Simulation summary

crystal	space group	case	method	remark	isotropic ²⁹Si hyperfine coupling a [MHz]	axial ²⁹Si hyperfine coupling b (A∥ = a + 2b) [MHz]
diamond cubic elemental silicon	Fd-3m	(Pt_{Si}–Na_{i}) defect complex, charge 0, spin 1/2, about C1 symmetry, nucleus: Si with 1 Pt at 2.33 Å and 3 Si at 2.33 to 2.38 Å, 2.33 Å from the atom with the most spin	HSE06	the ground state is unsure; the isotropic part lacks core polarization	-64.2	-17.0